Calculated properties

Q: What does r2SCAN, from the optical spectrum give for CaLaGe3 (space group Cmcm, #63)?
A: The ω_p,intra is 2.98 eV.

Q: What does r²SCAN give for LaGeSb (space group Cmcm)?
A: The electrical resistivity of a square nanowire 8 nm wide at room temperature (r2SCAN) is 30.5 μΩ cm.

Task: estimate the PBEsol+DMFT at 600 K with a fixed double counting, paramagnetic, with an assumed rate for phonons result for Fe4Pd5 (space group I4/mmm, #139) (double counting: fixed, bands: pbesol, kelvin: 600).
Answer: electrical resistivity ρ of the paramagnetic phase at 600 K from DMFT 103 μΩ cm and Seebeck coefficient S of the paramagnetic phase at T = 600 K from DMFT -6 μV/K

Task: estimate the Boltzmann equation in PET-MAD, on a structure that the potential relaxed and DFT didn't result for Ca3B2O6 (space group Pnnm, #58) (temperature: 300).
Answer: Tr(κ_L)/3 at room temperature (BTE, ML interatomic potential) 6.96 W/m-K, largest principal value of the lattice thermal conductivity tensor at room temperature (machine learning interatomic potential, phonon BTE) 7.95 W/m-K, LTC in the most thermally resistive direction at room temperature from the phonon Boltzmann equation with MLIP force constants 5.77 W/m-K, κ_L anisotropy (max/min) at room temperature from the phonon BTE with an ML potential 1.38, isotopically pure mean κ_L at room temperature (MLIP, BTE) 7.14 W/m-K and avg. phonon linewidth/frequency (300 K, BTE, ML potential) 1.27 %